NiAlCo (P3m1) by DFT (PBEsol) → density 7.033 g/cm³, mean distance to the nearest neighbour 2.448 Å, lattice constant a 2.601 Å, lattice constant c 5.827 Å, mean distance from the Al site to its 12 nearest neighbours 2.525 Å
TaSiC2 (P3m1) by SevenNet-0 (machine-learned potential) → elastic constant C44 57.17 GPa, Poisson's ratio (Hill average) 0.349, longitudinal speed of sound in a polycrystal 6.073 km/s, transverse speed of sound in a polycrystal 2.924 km/s, elastic Debye temperature 425.4 K